First-principles data

1. interstitial-site F at the 70° asymmetric boundary joining (10 -6 -4 1) and (8 -6 -2 -9) grain surfaces in Ru (hcp), site ranked 3 of 79 from the most stable by a learned potential, 0.99 solute atoms per nm²: r2SCAN closest F-Ru approach 2.03 Å, QTAIM (Bader) atomic charge of the F solute -0.71 e, Voronoi cell volume of the F solute 13.3 Å3